{"compound": "CaSnTeO6", "space_group": "P312, #149", "method": "DFT-r2SCAN", "atomic volume [Å3/atom]": 13.4}
{"compound": "Rb4KNaAs2", "space_group": "P-6m2, #187", "method": "DFT-PBEsol", "atomic volume [Å3/atom]": 37.4}
{"compound": "WMoSe2Te2", "space_group": "C2/m, #12", "method": "r²SCAN+D3(BJ)", "atomic volume [Å3/atom]": 22.9}
{"compound": "Sr2AgSbO6", "space_group": "I4/m, #87", "method": "TM", "atomic volume [Å3/atom]": 13.5}